Crystal  Symmetry  Case  Functional  Remark  Result  experiment
Ti6AlAs2  P-62m  -  PBEsol  -  bulk elastic modulus 138 GPa  -
Ta2NbRu2Cu  P4mm  (110) surface, 8.5 Å film  HSE06  -  electron work function 4.44 eV  -
SiO2  C2/m  -  HISS  -  calculated widest gap in the density of states around E_F 8.296 eV; calculated energy separation between the highest filled and lowest empty states 8.296 eV  SiO2 (phase not stated): band gap = 9.0 eV (300 K)
CdCs3Br5  #140  point defect Ga_Cd, site fraction 1/4  TM  -  calculated widest gap in the density of states around E_F 1.975 eV; calculated energy separation between the highest filled and lowest empty states 0.434 eV  -
(001)-oriented Co4MgGe6 surface  #121  thickness t = 12.9 Å  PBEsol  -  surface energy per unit area 1.56 J/m²  -
Ru3Mo2Si3Ge2  #10  point defect V_Mo (q = 0), 30-atom host supercell, chemical potentials taken from the elemental phases  PBEsol  doubtful: this method may have relaxed the cell to another structure than the given one  formation energy 0.85 eV  -
CoCuAl3  R3m  neutral Al vacancy (next to 9 Al and 3 Cu), 35-atom cell, from the pure elements  SevenNet-l3i5 (machine-learned potential)  -  formation energy 0.62 eV  -
Zr7HfC4N  #160  -  r2SCAN  -  cell volume per atom 15.7 Å³/atom  -
(100)-oriented FeIrCaGe2 surface  #119  thickness t = 6.1 Å  r2SCAN  -  density of electronic states g(E) within roughly 0.2 eV on either side of the Fermi level 0.341 states/eV per atom; spin polarisation near the Fermi level -8.09 %; highest spin moment of any atom 2.851 μ_B  -
MgBa2P2  #36  point defect V_P (q = 0) (8-fold site), calculated in a cell of 30 atoms  HSE06  -  calculated widest gap in the density of states around E_F 0.627 eV; cell spin magnetic moment 1 μ_B; highest spin moment of any atom 0.038 μ_B  -
Al6Cu2Mo3Nb  #156  -  PBEsol  -  cell volume per atom 14.1 Å³/atom  -
(110)-oriented Au2Ni surface  #139  thickness t = 6.0 Å  HSE06  doubtful  density of electronic states g(E) within roughly 0.2 eV on either side of the Fermi level 0.393 states/eV per atom  -